Computed values

Crystal & Space group & System & Method & Result & experiment \\
\hline
orthorhombic Ga$_{3}$Co$_{2}$Y & Cmcm, orthorhombic & - & r2SCAN & magnetization M 0.0 μB per atom & - \\
tetragonal ZrAg$_{4}$Se$_{4}$ & I$\bar{4}$2m, tetragonal & - & r2SCAN & shear modulus G 14 GPa; Young's modulus of elasticity 37 GPa & - \\
alpha-gallium nitride & - & - & r²SCAN+rVV10 & crystal density 6.15 g cm⁻³; ΔE vs. competing phases -690 meV atom⁻¹; crystal binding energy relative to isolated atoms 4.63 eV per atom & density 6.07 g/cm³ (hexagonal), cohesive energy 4.44 eV per atom \\
D022 Pt$_{3}$V & - & (112) surface plane & r2SCAN & work function 5.2 eV & - \\
orthorhombic Na$_{2}$BO$_{3}$H & Pnma, orthorhombic & - & diffusion Monte Carlo on cohesion (with LDA's fixed nodes) & diffusion Monte Carlo cohesive energy 4.73 eV per atom & - \\
rhombohedral InNaSe$_{2}$ & R$\bar{3}$m, rhombohedral & - & r²SCAN+rVV10 & magnetization M 0.0 μB per atom & - \\
rhombohedral Ac$_{2}$Ge$_{2}$Te & R$\bar{3}$m, rhombohedral & - & r²SCAN+rVV10 & formation enthalpy -1.2 eV per atom & - \\
monoclinic HfAgRbTe$_{3}$ & P2$_{1}$/m, monoclinic & - & r²SCAN+rVV10 & formation enthalpy -0.9 eV per atom & - \\